Task: estimate the DFT-LDA result for Ni6SiSb [P4/mmm].
Answer: average DOS within approximately ±0.2 eV of the Fermi level 0.520 states/eV per atom

Task: estimate the PBEsol+SOC result for NbPSe [P4/nmm].
Answer: average DOS within approximately ±0.2 eV of the Fermi level 0.548 states/eV per atom

Q: What does BEEF-vdW give for monoclinic NiGe [C2/m]?
A: The average DOS within approximately ±0.2 eV of the Fermi level is 0.389 states/eV per atom.

Task: estimate the SG4 result for rhombohedral Ag2Zn3Ga3 [R32].
Answer: average DOS within approximately ±0.2 eV of the Fermi level 0.178 states/eV per atom

Task: estimate the r2SCAN meta-GGA result for tetragonal PdPt4Ni3 [I4/mmm].
Answer: average DOS within approximately ±0.2 eV of the Fermi level 0.861 states/eV per atom, spin polarisation of the electronic states near the Fermi level -54.46 % and largest on-site spin moment 1.033 μB

Task: estimate the rev-vdW-DF2 result for theta-TaN [P-6m2] (+2.25% shear strain between [1-100] and [11-20]).
Answer: average DOS within approximately ±0.2 eV of the Fermi level 0.026 states/eV per atom, strain energy Es 3.891 meV atom⁻¹ and τ 5.223 GPa

Task: estimate the r2SCAN meta-GGA result for rhombohedral CoNi3GeSi3 [R3] (+3% biaxial strain in the (0001) plane, other dimensions held).
Answer: average DOS within approximately ±0.2 eV of the Fermi level 0.365 states/eV per atom, strain energy Es 26.10 meV atom⁻¹ and mean in-plane stress σ∥ (positive = tensile) 11.36 GPa

Task: estimate the DFT (PBEsol) result for tetragonal TaPt2Cu [P4/mmm].
Answer: average DOS within approximately ±0.2 eV of the Fermi level 0.555 states/eV per atom and Fermi velocity averaged over the Fermi surface 5.246 10⁵ m/s